DFT results

Within HSE06-D3(BJ)//r2SCAN+rVV10 with a ωB97M-V cluster correction, the etch step (*NH)(*O)2SiF + HF(g) + H2O(g) → (*NH)(*O)SiF2 + *OH + H2O(g) (HF breaking the Si-O back bond, with H2O as the proton's relay; NH in place of one of the site's O neighbours) on hydroxylated α-cristobalite SiO2(101) (4.9 OH/nm², single silanols) (cell area 1.63 nm²) (remark: not checked against measurements) is found to have a co-adsorption energy of both molecules before reaction (negative if bound) of -1.13 eV, a reaction energy (from the separated reactants to the separated products) of 0.23 eV and a reaction energy (from the separated reactants to the adsorbed products, before desorption) of -0.47 eV.